Zr3Co2Al (Fd-3m, no. 227) by GGA-PBE → cell parameter a 11.76 Å
ordered In0.8Ga0.2P (Cm, no. 8), -1.5% (010) biaxial strain by DFT-LDA → cell parameter a 13.26 Å, b lattice parameter 4.103 Å, lattice parameter c 9.805 Å, mass density 4.885 g/cm^3, avg. NN distance rNN 2.434 Å, d_min(In–first shell) 2.494 Å
hcp La, +0.8% (0001) biaxial strain by r²SCAN → cell parameter a 3.854 Å, lattice parameter c 5.977 Å, mass density 6.001 g/cm^3, avg. NN distance rNN 3.726 Å, d_min(La–first shell) 3.726 Å, longest La–neighbour distance in the first coordination sphere 3.854 Å; vs experiment: unstrained La (hexagonal, P63/mmc): density 6.166 g/cm³
WMoCuAl5 (P4/mmm) by GGA-PBEsol → cell parameter a 3.755 Å, lattice parameter c 8.178 Å, mass density 6.887 g/cm^3, avg. NN distance rNN 2.655 Å, d_min(Al–first shell) 2.655 Å, longest Al–neighbour distance in the first coordination sphere 2.847 Å
ordered In0.5Ga0.5N (Cm, no. 8) by GGA-PBEsol → cell parameter a 12.33 Å, b lattice parameter 3.347 Å, lattice parameter c 5.840 Å, mass density 6.621 g/cm^3, avg. NN distance rNN 1.999 Å, β angle of the conventional unit cell 117.8 °
NbMo2S3Se3 (P3m1, no. 156), +1.5% (0001) biaxial strain by r²SCAN+D3(BJ) → cell parameter a 3.342 Å, lattice parameter c 18.49 Å, mass density 5.737 g/cm^3, avg. NN distance rNN 2.478 Å, d_min(Nb–first shell) 2.457 Å, longest Nb–neighbour distance in the first coordination sphere 2.585 Å
KW3O9 (P6mm, no. 183), [0001] axis strained uniaxially by +0.8% by GGA-PBE → cell parameter a 7.460 Å, lattice parameter c 3.879 Å, mass density 6.526 g/cm^3, avg. NN distance rNN 2.036 Å, d_min(W–first shell) 1.931 Å, longest W–neighbour distance in the first coordination sphere 1.941 Å
Nb2WTiO8 (Pm, no. 6), +0.8% (001) biaxial strain by r²SCAN → cell parameter a 4.888 Å, b lattice parameter 2.907 Å, lattice parameter c 9.611 Å, mass density 6.633 g/cm^3, avg. NN distance rNN 1.984 Å, d_min(Ti–first shell) 1.944 Å
Ge6CoNiAs6 (P2_1, no. 4) by GGA-PBE → cell parameter a 6.412 Å, b lattice parameter 6.163 Å, lattice parameter c 13.74 Å, β angle of the conventional unit cell 90.30 °
TiGeSi2O8 (Immm, no. 71) by r²SCAN → cell parameter a 5.593 Å, b lattice parameter 6.122 Å, lattice parameter c 6.198 Å, mass density 4.768 g/cm^3, avg. NN distance rNN 1.812 Å, d_min(O–first shell) 1.790 Å
Mg2Pb3S4Se (Imm2, no. 44) by GGA-PBEsol → cell parameter a 3.958 Å, b lattice parameter 5.783 Å, lattice parameter c 20.26 Å, mass density 6.282 g/cm^3, avg. NN distance rNN 2.739 Å, d_min(Pb–first shell) 2.810 Å
PtPdSe2S2, 2D sheet, uniaxial strain of +1.5% parallel to the shortest primitive vector by GGA-PBE → cell parameter a 5.699 Å, b lattice parameter 5.737 Å, avg. NN distance rNN 2.306 Å, z_max − z_min of the atomic positions 1.359 Å, d_min(Pt–first shell) 2.322 Å, longest Pt–neighbour distance in the first coordination sphere 2.462 Å
ordered W0.25Mo0.75Se0.25Te1.75 (Pm, no. 6), +1.6% (001) biaxial strain by r²SCAN+D3(BJ) → cell parameter a 6.340 Å, b lattice parameter 3.523 Å, lattice parameter c 13.66 Å, mass density 7.862 g/cm^3, avg. NN distance rNN 2.715 Å, d_min(Te–first shell) 2.698 Å
InN, [1-100] axis strained uniaxially by -0.75% by r²SCAN → cell parameter a 3.534 Å, lattice parameter c 5.738 Å, mass density 6.859 g/cm^3, avg. NN distance rNN 2.160 Å, d_min(N–first shell) 2.160 Å, longest N–neighbour distance in the first coordination sphere 2.172 Å; vs experiment: unstrained InN (P63mc): a = 3.53, c = 5.69 Å; unstrained InN (wurtzite, P63mc): density 6.88 g/cm³ (300 K)
Sc3Zn2InO8 (Cm, no. 8), +0.5% (010) biaxial strain by GGA-PBE → cell parameter a 17.96 Å, b lattice parameter 3.394 Å, lattice parameter c 5.975 Å, mass density 4.663 g/cm^3, avg. NN distance rNN 2.049 Å, d_min(Zn–first shell) 1.994 Å
rock-salt ScN by GGA-PBEsol → cell parameter a 4.465 Å, mass density 4.400 g/cm^3, avg. NN distance rNN 2.232 Å, d_min(N–first shell) 2.232 Å, longest N–neighbour distance in the first coordination sphere 2.232 Å; vs experiment: a = 4.505 Å (NaCl type), density 4.21 g/cm³ (B1)